Simulation summary

formula	symmetry	method	result
YZn(100) [Pm-3m]/CaO(100) [Fm-3m] stack, fit 2	-	r2SCAN+rVV10	shortest film–substrate distance 2.12 Å; dipole potential step across the interface 2.40 eV
Hf2TiHg3B4	#164	GGA-PBEsol	volumetric mass density 12.68 g cm⁻³; energy above the convex hull of competing phases 8 meV per atom; Fermi-level density of states 0.27 per eV per atom
AlN/In0.125Al0.875N grown on GaN(0001)	-	HSE06 + spin-orbit coupling	band offset CBM(second layer) − CBM(first layer) -0.749 eV; calculated Eg(first layer) 5.08 eV; calculated Eg(second layer) 4.34 eV
Al2O3(0001) [R-3c]/InSe(0001) [P63/mmc] stack	-	r2SCAN+rVV10	ideal work of separation 0.386 J m-2; shortest film–substrate distance 2.83 Å; dipole potential step across the interface 0.356 eV
Fm-3m ThO2(110) on I-42d CuGaSe2(110)	-	r2SCAN+rVV10	ideal work of separation 1.24 J m-2; shortest film–substrate distance 1.87 Å; dipole potential step across the interface -2.83 eV
Ac(111) [Fm-3m]/LiCl(100) [Fm-3m] stack, fit 2	-	r2SCAN+rVV10	shortest film–substrate distance 3.23 Å; dipole potential step across the interface 0.883 eV
Li(110) [Im-3m]/V(110) [Im-3m] stack	-	r2SCAN+rVV10	ideal work of separation 2.16 J m-2; shortest film–substrate distance 2.87 Å; work function difference (film minus the substrate) -1.66 eV
SrF2(110) [Fm-3m]/LaOF(100) [P4/nmm] stack, fit 2	-	r2SCAN+rVV10	ideal work of separation 1.72 J m-2; shortest film–substrate distance 2.50 Å; dipole potential step across the interface -0.119 eV